amorphous InGaZnO_x (In/Ga/Zn molar ratio 2/1/3), O atom (bonded to 2 In, 1 Ga and 1 Zn; 3.04 Å from the defect) at an O vacancy (charge 0; the missing O was bonded to 2 In, 1 Ga and 1 Zn; nearest metals In at 1.7 Å, Zn at 1.9 Å, Ga at 2.1 Å, In at 2.7 Å and Zn at 3.7 Å) by LAK on r2SCAN geometries (remark: such values missed their lab check; a learned potential made the glass) => ¹⁷O quadrupole coupling constant (C_Q) -3.40 MHz
Ga2O3 (amorphous), O atom (bonded to 3 Ga; 3.77 Å from the defect) at an O vacancy holding one H (charge -1; as H on metal; the missing O was bonded to 3 Ga; nearest metals Ga at 1.9 Å, Ga at 2.0 Å, Ga at 2.2 Å, Ga at 3.0 Å and Ga at 3.2 Å) by HSE06 on r2SCAN geometries (remark: such values missed their lab check; a learned potential made the glass; metals trap two of the electrons) => ¹⁷O quadrupole coupling constant (C_Q) 3.98 MHz
amorphous In-Ga mixed oxide with a molar In-to-Ga ratio of 3:1, O atom (bonded to 2 In and 1 Ga; 2.21 Å from the defect) at an O vacancy holding two H (charge +2; as one H on metal and a hydroxyl; the missing O was bonded to 2 In and 2 Ga; nearest metals Ga at 1.8 Å, In at 2.4 Å, Ga at 2.4 Å, In at 2.4 Å and Ga at 3.4 Å) by r²SCAN (remark: such values missed their lab check; a learned potential made the glass) => ¹⁷O quadrupole coupling constant (C_Q) 6.59 MHz, asymmetry parameter η of the electric field gradient tensor 0.31
amorphous In-Zn oxide (In:Zn = 1:5), O atom (bonded to 4 Zn; 2.98 Å from the defect) at interstitial H (charge +1; as a hydroxyl; nearest metals Zn at 2.2 Å, Zn at 2.4 Å, Zn at 2.4 Å, Zn at 2.7 Å and In at 2.7 Å) by HSE06 on r2SCAN geometries (remark: such values missed their lab check; a learned potential made the glass; includes a lasting rearrangement of the glass; the sign means little, as η is near 1) => ¹⁷O quadrupole coupling constant (C_Q) 1.32 MHz
amorphous In-Ga oxide (In:Ga = 2:1), O atom (bonded to 1 In and 3 Ga; 2.90 Å from the defect) at an O vacancy holding one H (charge +1; as H on metal; the missing O was bonded to 2 In and 2 Ga; nearest metals Ga at 1.8 Å, In at 2.2 Å, Ga at 2.3 Å, In at 2.4 Å and Ga at 3.4 Å) by HSE06 on r2SCAN geometries (remark: such values missed their lab check; a learned potential made the glass; the structure isn't a minimum in HSE06) => ¹⁷O quadrupole coupling constant (C_Q) 5.16 MHz
amorphous InGaZnO_x (In/Ga/Zn molar ratio 3/2/1), O atom (bonded to 2 In, 1 Ga and 1 Zn; to 1 In, 1 Ga and 1 Zn without the defect; 3.34 Å from the defect) at an O vacancy (charge +2; the missing O was bonded to 1 In and 2 Ga; nearest metals Ga at 1.7 Å, In at 2.4 Å, Ga at 2.9 Å, Ga at 3.0 Å and In at 3.4 Å) by LAK on r2SCAN geometries (remark: such values missed their lab check; a learned potential made the glass; includes a lasting rearrangement of the glass) => ¹⁷O quadrupole coupling constant (C_Q) 2.36 MHz
amorphous In-Zn mixed oxide with a molar In-to-Zn ratio of 5:1, O atom (bonded to 3 In and 1 Zn; 3.85 Å from the defect) at an O vacancy holding one H (charge +1; as H on metal; the missing O was bonded to 3 In; nearest metals In at 1.9 Å, In at 2.0 Å, In at 2.1 Å, Zn at 3.5 Å and In at 3.5 Å) by HSE06 on r2SCAN geometries (remark: such values missed their lab check; a learned potential made the glass) => ¹⁷O quadrupole coupling constant (C_Q) -2.42 MHz
amorphous Ga-Zn mixed oxide with a molar Ga-to-Zn ratio of 1:2, O atom (bonded to 4 Zn at 1.93 to 1.99 Å), sample 3, generated by quenching, no defect introduced by LAK on r2SCAN geometries (remark: such values missed their lab check; a learned potential made the glass) => ¹⁷O quadrupole coupling constant (C_Q) -2.07 MHz
amorphous In-Ga-Zn oxide (In:Ga:Zn = 1:3:2), O atom (bonded to 1 In, 2 Ga and 1 Zn; 2.82 Å from the defect) at interstitial H (charge -1; as a hydroxyl; nearest metals Ga at 2.3 Å, Zn at 2.5 Å, Zn at 3.0 Å, In at 3.2 Å and Zn at 3.4 Å) by r²SCAN (remark: such values missed their lab check; a learned potential made the glass; metals trap two of the electrons, and in HSE06 such forms are almost never as stable as charge +1; the sign means little, as η is near 1) => ¹⁷O quadrupole coupling constant (C_Q) -3.20 MHz, asymmetry parameter η of the electric field gradient tensor 0.99
amorphous InGaZnO_x (In/Ga/Zn molar ratio 2/3/1), O atom (bonded to 1 In, 1 Ga and 1 Zn; 3.98 Å from the defect) at an O vacancy (charge +2; the missing O was bonded to 1 In and 2 Ga; nearest metals Ga at 2.4 Å, In at 2.5 Å, Ga at 3.4 Å, In at 3.4 Å and Ga at 3.4 Å) by HSE06 on r2SCAN geometries (remark: such values missed their lab check; a learned potential made the glass; includes a lasting rearrangement of the glass) => ¹⁷O quadrupole coupling constant (C_Q) 5.86 MHz
amorphous In-Ga mixed oxide with a molar In-to-Ga ratio of 1:1, O atom (bonded to 1 In and 2 Ga; 2.68 Å from the defect) at interstitial H (charge -1; as H on metal; nearest metals Ga at 1.5 Å, Ga at 2.6 Å, Ga at 2.9 Å, In at 2.9 Å and Ga at 3.0 Å) by LAK on r2SCAN geometries (remark: such values missed their lab check; a learned potential made the glass; usually not the lowest form at this charge; includes a lasting rearrangement of the glass) => ¹⁷O quadrupole coupling constant (C_Q) 3.89 MHz
amorphous In-Zn mixed oxide with a molar In-to-Zn ratio of 1:2, O atom (bonded to 4 Zn; 3.76 Å from the defect) at an O vacancy holding two H (charge +2; as one H on metal and a hydroxyl; the missing O was bonded to 1 In and 3 Zn; nearest metals Zn at 1.7 Å, In at 1.9 Å, Zn at 2.2 Å, Zn at 2.7 Å and In at 3.3 Å) by r²SCAN (remark: such values missed their lab check; a learned potential made the glass) => ¹⁷O quadrupole coupling constant (C_Q) 1.94 MHz, asymmetry parameter η of the electric field gradient tensor 0.45
amorphous In-Zn mixed oxide with a molar In-to-Zn ratio of 2:1, O atom (bonded to 3 In and 1 Zn; 2.25 Å from the defect) at interstitial H (charge -1; as H on metal; nearest metals In at 1.7 Å, Zn at 1.8 Å, In at 2.1 Å, In at 3.3 Å and In at 3.4 Å) by HSE06 on r2SCAN geometries (remark: such values missed their lab check; a learned potential made the glass; usually not the lowest form at this charge) => ¹⁷O quadrupole coupling constant (C_Q) 1.53 MHz
amorphous In-Ga mixed oxide with a molar In-to-Ga ratio of 1:2, O atom (bonded to 4 In; 3.66 Å from the defect) at interstitial H (charge -1; as a hydroxyl; nearest metals In at 2.5 Å, In at 2.5 Å, Ga at 2.5 Å, Ga at 2.6 Å and In at 2.6 Å) by r²SCAN (remark: such values missed their lab check; a learned potential made the glass; metals trap two of the electrons, and in HSE06 such forms are almost never as stable as charge +1) => ¹⁷O quadrupole coupling constant (C_Q) 2.99 MHz, asymmetry parameter η of the electric field gradient tensor 0.53
amorphous In-Ga mixed oxide with a molar In-to-Ga ratio of 1:5, O atom (bonded to 1 In and 2 Ga; 3.18 Å from the defect) at interstitial H (charge +1; as a hydroxyl; nearest metals Ga at 2.3 Å, In at 2.6 Å, Ga at 2.7 Å, In at 2.9 Å and In at 2.9 Å) by LAK on r2SCAN geometries (remark: such values missed their lab check; a learned potential made the glass) => ¹⁷O quadrupole coupling constant (C_Q) 4.86 MHz
amorphous Ga-Zn mixed oxide with a molar Ga-to-Zn ratio of 5:1, O atom (bonded to 2 Ga and 1 Zn; 2.49 Å from the defect) at an O vacancy holding two H (charge 0; as two H on metals; the missing O was bonded to 3 Ga; nearest metals Ga at 1.7 Å, Ga at 1.9 Å, Ga at 2.3 Å, Ga at 3.3 Å and Ga at 3.4 Å) by HSE06 on r2SCAN geometries (remark: such values missed their lab check; a learned potential made the glass) => ¹⁷O quadrupole coupling constant (C_Q) 6.25 MHz
amorphous InGaZnO_x (In/Ga/Zn molar ratio 5/1/6), O atom (bonded to 2 In and 2 Zn; 2.90 Å from the defect) at interstitial H (charge +1; as a hydroxyl; nearest metals Zn at 2.2 Å, In at 2.5 Å, Zn at 2.5 Å, In at 2.5 Å and In at 2.6 Å) by r²SCAN (remark: such values missed their lab check; a learned potential made the glass) => ¹⁷O quadrupole coupling constant (C_Q) 2.13 MHz, asymmetry parameter η of the electric field gradient tensor 0.78
amorphous InGaZnO_x (In/Ga/Zn molar ratio 3/1/1), O atom (bonded to 4 In at 2.05 to 2.22 Å), sample 7, generated by quenching, no defect introduced by LAK on r2SCAN geometries (remark: such values missed their lab check; a learned potential made the glass) => ¹⁷O quadrupole coupling constant (C_Q) -2.25 MHz
amorphous Ga-Zn oxide (Ga:Zn = 2:1), O atom (bonded to 2 Ga and 1 Zn; 3.08 Å from the defect) at interstitial H (charge -1; as a hydroxyl; nearest metals Ga at 2.4 Å, Zn at 2.7 Å, Ga at 2.7 Å, Ga at 3.0 Å and Zn at 3.1 Å) by r²SCAN (remark: such values missed their lab check; a learned potential made the glass; metals trap two of the electrons) => ¹⁷O quadrupole coupling constant (C_Q) 4.96 MHz, asymmetry parameter η of the electric field gradient tensor 0.38
amorphous Ga-Zn mixed oxide with a molar Ga-to-Zn ratio of 1:1, O atom (bonded to 1 Ga and 3 Zn; 3.60 Å from the defect) at an O vacancy holding two H (charge +2; as one H on metal and a hydroxyl; the missing O was bonded to 2 Ga and 1 Zn; nearest metals Zn at 1.7 Å, Ga at 1.8 Å, Ga at 3.0 Å, Ga at 3.1 Å and Ga at 3.6 Å) by HSE06 on r2SCAN geometries (remark: such values missed their lab check; a learned potential made the glass; includes a lasting rearrangement of the glass) => ¹⁷O quadrupole coupling constant (C_Q) -3.51 MHz
amorphous InGaZnO_x (In/Ga/Zn molar ratio 2/1/2), O atom (bonded to 1 In and 2 Zn at 1.94 to 2.08 Å), sample 7, generated by quenching, no defect introduced by LAK on r2SCAN geometries (remark: such values missed their lab check; a learned potential made the glass) => ¹⁷O quadrupole coupling constant (C_Q) -2.76 MHz
amorphous InGaZnO_x (In/Ga/Zn molar ratio 1/2/1), O atom (bonded to 2 Ga and 2 Zn at 1.93 to 2.15 Å), sample 7, generated by quenching, no defect introduced by LAK on r2SCAN geometries (remark: such values missed their lab check; a learned potential made the glass) => ¹⁷O quadrupole coupling constant (C_Q) -4.13 MHz
amorphous In-Zn mixed oxide with a molar In-to-Zn ratio of 1:1, O atom (bonded to 4 Zn; 2.86 Å from the defect) at interstitial H (charge -1; as H on metal; nearest metals Zn at 1.6 Å, In at 2.0 Å, Zn at 2.4 Å, Zn at 2.7 Å and Zn at 3.1 Å) by r²SCAN (remark: such values missed their lab check; a learned potential made the glass; usually not the lowest form at this charge; includes a lasting rearrangement of the glass) => ¹⁷O quadrupole coupling constant (C_Q) 2.35 MHz, asymmetry parameter η of the electric field gradient tensor 0.75
amorphous In-Ga-Zn oxide (In:Ga:Zn = 1:3:6), O atom (bonded to 2 Ga and 2 Zn; 3.46 Å from the defect) at interstitial H (charge +1; as a hydroxyl; nearest metals Ga at 2.4 Å, Zn at 2.6 Å, Zn at 2.6 Å, Ga at 2.8 Å and Zn at 3.1 Å) by LAK on r2SCAN geometries (remark: such values missed their lab check; a learned potential made the glass) => ¹⁷O quadrupole coupling constant (C_Q) 3.25 MHz
amorphous InGaZnO_x (In/Ga/Zn molar ratio 4/1/1), O atom (bonded to 3 In at 2.23 Å), sample 7, generated by quenching, no defect introduced by LAK on r2SCAN geometries (remark: such values missed their lab check; a learned potential made the glass) => ¹⁷O quadrupole coupling constant (C_Q) 3.15 MHz
amorphous InGaZnO_x (In/Ga/Zn molar ratio 3/1/2), O atom (bonded to 3 In and 1 Zn; 3.95 Å from the defect) at interstitial H (charge -1; as a hydroxyl; nearest metals Ga at 2.3 Å, In at 2.6 Å, In at 2.8 Å, In at 2.8 Å and Ga at 3.0 Å) by LAK on r2SCAN geometries (remark: such values missed their lab check; a learned potential made the glass; it may ionize in a larger cell; metals trap two of the electrons, and in HSE06 such forms are almost never as stable as charge +1) => ¹⁷O quadrupole coupling constant (C_Q) -3.23 MHz
InGaZnO4 (amorphous), O atom (bonded to 1 Ga and 3 Zn; 3.43 Å from the defect) at an O vacancy with one H 3.4 Å away (charge -1; as H on metal; the missing O was bonded to 3 In and 1 Ga; the metals nearest to the vacant site are Ga at 1.5 Å, Zn at 1.9 Å, Ga at 2.2 Å, Zn at 3.2 Å and Ga at 3.3 Å) by r²SCAN (remark: such values missed their lab check; a learned potential made the glass; metals trap two of the electrons, and in HSE06 such forms are almost never as stable as charge +1) => ¹⁷O quadrupole coupling constant (C_Q) -2.38 MHz, asymmetry parameter η of the electric field gradient tensor 0.78